First-principles data

formula & space group & system & functional & shortest C-Si distance [Å] & displacement of C off the lattice site [Å] \\
\hline
NiSi & Pnma & Al–C complex, with Al substituting for Si and C sitting off-center in the Ni vacancy,, MnP structure, 96-atom host supercell, relaxed distance 2.17 Å, ideal site distance 2.36 Å, 2 common host neighbors, C with 3 Si and 1 Ni neighbors & DFT-r2SCAN & 1.88 & 0.94 \\